Calculated properties

Calculations on a freestanding (001)-oriented monoclinic ZrO₂ (P21/c) thin film with a thickness of 6 cation layers (2×1 in-plane supercell, bare slab, 1 Zn replacing Zr plus 1 O vacancy in a 54 Å² cell, dopants in the film's middle layers) with r2SCAN+rVV10 (remark: not checked against measurements; the doped film is only metastable) yield a Zn incorporation energy (source: wurtzite ZnO, sink: monoclinic ZrO₂) of 1.607 eV per Zn and an absolute difference in vacuum-level step between the doped and undoped films of 0.22 eV.